Calculated properties

LDA predicts that polar orthorhombic (Pca21) Hf0.5Zr0.5O2 with Ti on 6.25% of the cation sites ((001) film at 0% biaxial strain, one quasi-random Hf15Zr15Ti2O64 cell) (remark: not checked against measurements) has an average clamped static dielectric constant of 24.6, an ε<sub>zz</sub>^S (static, z along the film normal) of 24.7, a mean high-frequency relative permittivity of 5.48, a clamped static relative permittivity along a (long axis) of 21.7, a static dielectric tensor component ε<sub>22</sub> at constant strain of 27.4 and a static k value along the polar c axis at fixed strain of 24.7.

PBEsol predicts that rutile TiO2 with 2 In for Ti and 1 Mo for Ti in 8 formula units (lowest arrangement found, stress-free, space group Imm2, the ideal rutile cell's axes a ≤ b, single domain at 0 K and fixed strain) (remark: the same calculation in r2SCAN+rVV10 missed its lab check; the cell is polar, so this may be a frozen ferroelectric's response; undoped rutile TiO2 comes out much too soft) has an average static permittivity ⟨ε<sub>s</sub>⟩ of 71.1, a static dielectric constant along a of 78.8, a total (electronic + ionic) dielectric constant along b of 78.8 and a zero-frequency relative permittivity for E ∥ c of 55.7.